First-principles data

Task: estimate the DFT-r2SCAN result for HfTi<sub>4</sub>C<sub>4</sub>P in I4/mmm (in the unit cell of HfZr<sub>4</sub>C<sub>4</sub>P).
Answer: density of states within about 0.2 eV of the Fermi energy 0.225 states/eV per atom

Task: estimate the DFT (LDA) result for Cs<sub>2</sub>KIrO<sub>6</sub> in Fm-3m.
Answer: wavenumber of the lowest-lying optical phonon at the Brillouin zone centre (negative if imaginary) 72.65 cm⁻¹